Simulation summary

| Compound | Symmetry | Theory | Result |
|---|---|---|---|
| Sn2TeSe3 | Pmn21 | r²SCAN+rVV10 | N(EF) with SOC 0.03 per eV per atom |
| RhIrPt | No. 129 | r2SCAN meta-GGA | N(EF) with SOC 1.15 per eV per atom; E_coh (SOC) 5.63 eV/atom |
| Au₄InSb₂ | No. 2 | r2SCAN meta-GGA | N(EF) with SOC 0.36 per eV per atom |
| VPd₆Au₃ | No. 11 | r2SCAN meta-GGA | N(EF) with SOC 0.64 per eV per atom |
| Sc₆AlSn | No. 123 | r2SCAN meta-GGA | N(EF) with SOC 0.81 per eV per atom |
| TiTaS₄ | No. 12 | r²SCAN+rVV10 | N(EF) with SOC 0.38 per eV per atom; E_coh (SOC) 5.53 eV/atom |
| Na₄AgPu₃S₈ | No. 166 | r2SCAN meta-GGA | N(EF) with SOC 0.54 per eV per atom |
| Ba₅Ti₄TaO₁₅ | No. 65 | r²SCAN+U | N(EF) with SOC 0.10 per eV per atom |
| SrPt₃Ge | No. 129 | r2SCAN meta-GGA | N(EF) with SOC 0.29 per eV per atom |
| YRhPt₂Si₂ | No. 164 | r2SCAN meta-GGA | N(EF) with SOC 0.32 per eV per atom; E_coh (SOC) 5.89 eV/atom |
| Ga₂BiSb | No. 115 | r²SCAN+rVV10 | N(EF) with SOC 0.03 per eV per atom |
| BaAg2Au2 | I4/mmm | r2SCAN meta-GGA | N(EF) with SOC 0.34 per eV per atom |